Calculated properties

Calculations on SiH4 (monosilane) in C2/c with r²SCAN0 (remark: doubtful: the result may owe much to the strain of another method's geometry) yield a 50th-percentile optical transition energy of 11.23 eV.